DFT results

Task: estimate the RPBE//rev-vdW-DF2 result for the reaction Rh(CH2CHCHCH2)(Cp)* + O* → Rh(cyclo[CCHCHCHCH])(CH2CHCHCH2)* + OH* on Rh(211) precovered with 7.9 O per nm² (1.78 nm² cell) (remark: the barrier may be too high, as the path starts above the reactants' lowest state; the surface itself rearranges; the layer rearranges into a higher form than its reference, and a lower one may exist; the clean surface's cell may differ in width; it binds differently on the clean surface).
Answer: TS energy shift, covered minus clean surface, gas-referenced 3.22 eV

Task: estimate the optB88-vdW//rev-vdW-DF2 result for the reaction Ir(acac)3* + O* → Ir(CH3C(O)CC(CH3)O)(acac)2* + OH* on Ir(211) precovered with 5.5 O per nm² (1.82 nm² cell, acac: acetylacetonate) (remark: the same calculation in rev-vdW-DF2 missed its lab check on clean surfaces' barriers; the layer rearranges into a higher form than its reference, and a lower one may exist; the search may have missed a lower arrangement of the layer; the clean surface's cell may differ in width).
Answer: TS energy shift, covered minus clean surface, gas-referenced 1.85 eV

Q: What does optB88-vdW//rev-vdW-DF2 give for the dissociative step Si$_{2}$Cl$_{6}$* → 2 SiCl$_{3}$* on the Si-terminated CoSi$_{2}$(111) slab precovered to 16.1 Si nm⁻² (1.12 nm² cell) (remark: the same calculation in rev-vdW-DF2 missed its lab check on clean surfaces' barriers; a lower path, on which other bonds change too, may exist; only an estimate, as no saddle converged; the clean surface's value is doubtful)?
A: The TS energy shift, covered minus clean surface, gas-referenced is -0.19 eV.

Task: estimate the rev-vdW-DF2 result for the reaction SiCl4* → SiCl3* + Cl* on Si-terminated PtSi(011) (axes b < a < c) precovered with 3.8 CH3 per nm² (1.58 nm² cell) (remark: this method missed its lab check on clean surfaces' barriers; the saddle is mainly another motion than the bond's breaking; it binds differently on the clean surface).
Answer: TS energy shift, covered minus clean surface, gas-referenced -0.14 eV

Q: What does optB88-vdW//rev-vdW-DF2 give for the reaction SiH3N(CH3)2* → SiH2N(CH3)2* + H* on Si-terminated IrSi(011) (axes b < a < c) precovered with 3.8 PF3 per nm² (1.57 nm² cell) (remark: the same calculation in rev-vdW-DF2 missed its lab check on clean surfaces' barriers; the layer rearranges into a higher form than its reference, and a lower one may exist; the clean surface's value is doubtful)?
A: The TS energy shift, covered minus clean surface, gas-referenced is 0.94 eV.

Q: What does optB88-vdW//rev-vdW-DF2 give for the MoO* → Mo* + O* step on Si-terminated Mo$_{3}$Si(110) carrying a preadsorbed silicon density of 14.8 per nm² (1.35 nm² cell) (remark: the same calculation in rev-vdW-DF2 missed its lab check on clean surfaces' barriers; the layer has a lower arrangement that the search missed; the barrier may be too high, as the path starts above the reactants' lowest state; the saddle has no imaginary mode on a rigid slab; a lower path, on which other bonds change too, may exist)?
A: The TS energy shift, covered minus clean surface, gas-referenced is -0.43 eV.

Q: What does RPBE//rev-vdW-DF2 give for the reaction SiH3N(CH3)2* → N(CH3)2* + SiH3* on Si-terminated C54-TiSi2(111) precovered with 1.7 C6H6 per nm² (1.82 nm² cell) (remark: the barrier may be too high, as the path starts above the reactants' lowest state; the clean surface's cell may differ in width; the clean surface's value is doubtful)?
A: The TS energy shift, covered minus clean surface, gas-referenced is -0.01 eV.

Task: estimate the optB88-vdW//rev-vdW-DF2 result for the reaction Ni(CH2CHCH2)(Cp)* → Ni(cyclo[CCHCHCHCH])(CH2CHCH2)* + H* on Ni/Si-terminated NiSi(111) precovered with 5.2 Cl per nm² (1.16 nm² cell) (remark: the same calculation in rev-vdW-DF2 missed its lab check on clean surfaces' barriers; the layer rearranges into a higher form than its reference, and a lower one may exist; the search may have missed a lower arrangement of the layer; it binds differently on the clean surface).
Answer: TS energy shift, covered minus clean surface, gas-referenced 1.17 eV